Calculated properties

LAK on r²SCAN geometries run on amorphous InGaZnO4 cooled from the melt at 3 K/ps, O atom (bonded to 1 In and 3 Zn; 2.95 Å from the defect) at an O vacancy holding two H (charge +2; as one H on metal and a hydroxyl; the missing O was bonded to 1 In, 1 Ga and 1 Zn; nearest metals In at 2.0 Å, Ga at 2.0 Å, Zn at 2.5 Å, Zn at 2.9 Å and Ga at 2.9 Å) (remark: such values missed their lab check; a learned potential made the glass) finished: electric quadrupole coupling constant C_Q of the O-17 nucleus = -2.87 MHz